[Pd(NH3)(H2O)3]²⁺(aq) (square planar, S = 0) was studied in ωB97M-V/SMD//B3LYP-D4 with no outer waters, where its Wiberg bond order from Pd to ammonia equals 0.51, its lowest Wiberg bond order from Pd to water equals 0.26 and its highest Wiberg bond order from Pd to water equals 0.31.